rhombohedral BaTiO3 (R3m) | PET-OMAD-S (machine-learned potential) | Voigt–Reuss–Hill shear modulus: 53.05 GPa | isotropic Young's modulus in the Voigt–Reuss–Hill (VRH) scheme: 137.9 GPa | elastic stiffness coefficient c11: 252.6 GPa | elastic stiffness coefficient c12: 72.70 GPa | elastic stiffness coefficient c13: 37.14 GPa | elastic stiffness coefficient c33: 235.7 GPa [experimental value: BaTiO3 (P4mm): Young's modulus 105 GPa (poled ceramic); BaTiO3 (tetragonal, P4mm): shear modulus 67 GPa (293 K, polycrystal average from single-crystal data)]
ordered PbGe0.5Si0.5O4 (#6) | GGA-PBEsol (remark: doubtful: the gap is so narrow that the bands may be inverted) | me*: 0.50 m0
Cs2FeCdC6N6 (#225), under biaxial strain of -1.2% in the (001) plane | GGA-PBE | E_strain: 1.946 meV/atom | ⟨σ∥⟩ (tension positive): -1.272 GPa
BaPbS2 (R-3m), -2% uniaxial strain along [11-20] | GGA-PBEsol (remark: doubtful) | hole conductivity effective mass (directional harmonic mean): 0.350 m0